{"compound": "As2S3 (diarsenic trisulfide)", "space_group": "C2/m, #12", "system": "in the As2Se3 lattice", "method": "r2SCAN+rVV10", "calculated band gap [eV]": 0.63, "experiment": "unstrained As2S3 (amorphous, glass): band gap 2.5 eV"}